| Formula | Case | Method | Remark | log10 of the relative uptake rate on Ru(0001) versus SiO2 at 150 °C | log10 of the relative uptake rate on Ru(0001) versus SiO2 at 250 °C |
|---|---|---|---|---|---|
| bare Ru(0001) vs. a-SiO2 (4.1 OH/nm²) | initial uptake of tricarbonyl(1,3-cyclohexadiene)ruthenium after the inhibitor acetic acid (100 Pa; a full layer wherever it stays), precursor partial pressure 10 Pa | transition-state theory on r2SCAN+rVV10 (no better than guessing on published processes) | this method missed its lab check on sticking probabilities; first steps on ideal surfaces, not a film's selectivity; one patch of a glass that a learned potential made; the slab has a lower form; this approach missed its lab check on selectivity; uptake on Ru(0001) is rough | -13.7 | -11.8 |